DFT results

Compound & Space group & Case & Method & Electronic dielectric constant & experiment \\
\hline
cubic MgO & #225 & - & r2SCAN+D3 & 2.99 & electronic permittivity 2.95 (square of refractive index) \\
orthorhombic VKO3 & #57 & - & RPBE & 2.92 & - \\
AlGdO3 perovskite & - & - & BLYP & 4.41 & - \\
rocksalt BaO & - & - & LDA & 4.28 & electronic permittivity 3.83 (rocksalt) \\
orthorhombic perovskite ScNdO3 & - & - & r2SCAN & 4.52 & - \\
wurtzite ZnO & - & - & r2SCAN & 4.31 & electronic permittivity 3.7 (wurtzite, 298 K) \\
orthorhombic Ga2SrS4 & #70 & - & PBE+D3 & 5.41 & - \\
rocksalt NaBr & - & geometry from r2SCAN plus rVV10 nonlocal correlation & r2SCAN+rVV10 with independent particles and G0W0's gap & 2.58 & electronic permittivity 2.62 (NaCl structure, square of refractive index) \\